Pt$_{2}$S$_{3}$Te in P3m1, trigonal, +1.5% biaxial strain in the (0001) plane / r²SCAN+D3(BJ) / strain along the (0001) plane normal: -3.412 %
Al$_{2}$BP$_{3}$ in P3m1, trigonal, -1.5% biaxial strain in the (0001) plane / r²SCAN / strain along the (0001) plane normal: 0.639 %
Pt3SeS3Te2 in P3m1, -1.2% biaxial strain in the (0001) plane / r²SCAN+D3(BJ) / strain along the (0001) plane normal: 2.852 %
F$_{6}$NbZn in P312, trigonal, +0.8% biaxial strain in the (0001) plane / r²SCAN / strain along the (0001) plane normal: -0.604 %
CsErS$_{2}$ in R$\bar{3}$m, rhombohedral, -1.2% biaxial strain in the (0001) plane / GGA-PBEsol / strain along the (0001) plane normal: 0.709 %
AlInN$_{4}$Sc$_{2}$ in R$\bar{3}$m, rhombohedral, +1.5% biaxial strain in the (0001) plane / r²SCAN / strain along the (0001) plane normal: -0.660 %
moissanite-6H (carborundum), +1.6% biaxial strain in the (0001) plane / r²SCAN / strain along the (0001) plane normal: -0.267 %
Mg2CdHgTe4 in P3m1, -1% biaxial strain in the (0001) plane / HSE / strain along the (0001) plane normal: 0.777 %
2H-tungsten(IV) telluride, +0.8% biaxial strain in the (0001) plane / r²SCAN+rVV10 / strain along the (0001) plane normal: -0.399 %
Ge$_{4}$Se$_{4}$SnTe in R3m, rhombohedral, +1.5% biaxial strain in the (0001) plane / r²SCAN / strain along the (0001) plane normal: -2.283 %
alpha-Al$_{4}$C$_{4}$Si, -1.5% biaxial strain in the (0001) plane / HSE / strain along the (0001) plane normal: 0.422 %
Cd$_{2}$S$_{3}$TeZn$_{2}$ in R3m, rhombohedral, -1% biaxial strain in the (0001) plane / r²SCAN / strain along the (0001) plane normal: 0.682 %
C40 chromium disilicide, -1.5% biaxial strain in the (0001) plane / r²SCAN / strain along the (0001) plane normal: 0.763 %
Al$_{5}$GaN$_{5}$P in P3m1, trigonal, +3% biaxial strain in the (0001) plane / GGA-PBEsol / strain along the (0001) plane normal: -2.299 %
15R-zinc monosulfide, +0.8% biaxial strain in the (0001) plane / r²SCAN / strain along the (0001) plane normal: -0.471 %
nickel diselenide in P$\bar{3}$m1, trigonal, +1.2% biaxial strain in the (0001) plane / r²SCAN+D3(BJ) / strain along the (0001) plane normal: -1.458 %
TiZr3SSe7 in P3m1, +1% biaxial strain in the (0001) plane / HSE06+D3 / strain along the (0001) plane normal: -0.338 %
BaCa$_{2}$O$_{6}$Se in R$\bar{3}$, rhombohedral, -1% biaxial strain in the (0001) plane / r²SCAN / strain along the (0001) plane normal: 0.613 %
Cl$_{3}$InK in R3, rhombohedral, +1% biaxial strain in the (0001) plane / r²SCAN / strain along the (0001) plane normal: -1.715 %
As$_{5}$Ga$_{2}$In$_{3}$ in R3m, rhombohedral, +1.5% biaxial strain in the (0001) plane / r²SCAN / strain along the (0001) plane normal: -0.775 %
F$_{6}$NiRh in R$\bar{3}$, rhombohedral, +1.2% biaxial strain in the (0001) plane / r²SCAN / strain along the (0001) plane normal: -0.885 %
RuCo2Ni2 in R-3m, -0.8% biaxial strain in the (0001) plane / r²SCAN / strain along the (0001) plane normal: 0.479 %
NaScAg2Cl6 in R3, +1.5% biaxial strain in the (0001) plane / r²SCAN / strain along the (0001) plane normal: -1.883 %
HfSe$_{6}$Te$_{2}$Zr$_{3}$ in P3m1, trigonal, +1.5% biaxial strain in the (0001) plane / r²SCAN+D3(BJ) / strain along the (0001) plane normal: -0.771 %